* glassy Ta0.6La0.23Al0.17O2.1: r2SCAN+rVV10 (remark: a learned potential made the glass; this method failed its lab check; its conductivities tend to be low) Allen–Feldman thermal conductivity κAF at T = 100 K 0.352 W m⁻¹ K⁻¹, Allen–Feldman thermal conductivity κAF at T = 150 K 0.475 W m⁻¹ K⁻¹, Allen–Feldman thermal conductivity κAF at T = 200 K 0.567 W m⁻¹ K⁻¹, Allen–Feldman thermal conductivity κAF at T = 250 K 0.635 W m⁻¹ K⁻¹, Allen–Feldman thermal conductivity κAF at T = 400 K 0.751 W m⁻¹ K⁻¹, Allen–Feldman thermal conductivity κAF at T = 500 K 0.789 W m⁻¹ K⁻¹
* glassy Si0.36Al0.32Ti0.25P0.07O1.875: r2SCAN+rVV10 (remark: a learned potential made the glass; this method failed its lab check; its conductivities tend to be low) Allen–Feldman thermal conductivity κAF at T = 100 K 0.479 W m⁻¹ K⁻¹, Allen–Feldman thermal conductivity κAF at T = 150 K 0.669 W m⁻¹ K⁻¹, Allen–Feldman thermal conductivity κAF at T = 200 K 0.803 W m⁻¹ K⁻¹, Allen–Feldman thermal conductivity κAF at T = 250 K 0.900 W m⁻¹ K⁻¹, Allen–Feldman thermal conductivity κAF at T = 400 K 1.07 W m⁻¹ K⁻¹, Allen–Feldman thermal conductivity κAF at T = 500 K 1.13 W m⁻¹ K⁻¹
* glassy Ge32S35Sb33: r2SCAN+rVV10 (remark: a learned potential made the glass; this method failed its lab check; its conductivities tend to be low) Allen–Feldman thermal conductivity κAF at T = 100 K 0.156 W m⁻¹ K⁻¹, Allen–Feldman thermal conductivity κAF at T = 150 K 0.167 W m⁻¹ K⁻¹, Allen–Feldman thermal conductivity κAF at T = 200 K 0.172 W m⁻¹ K⁻¹, Allen–Feldman thermal conductivity κAF at T = 250 K 0.174 W m⁻¹ K⁻¹, Allen–Feldman thermal conductivity κAF at T = 400 K 0.177 W m⁻¹ K⁻¹, Allen–Feldman thermal conductivity κAF at T = 500 K 0.178 W m⁻¹ K⁻¹
* glassy Ga30Ge10Se16Te44: r2SCAN+rVV10 (remark: a learned potential made the glass; this method failed its lab check; its conductivities tend to be low) Allen–Feldman thermal conductivity κAF at T = 600 K 0.165 W m⁻¹ K⁻¹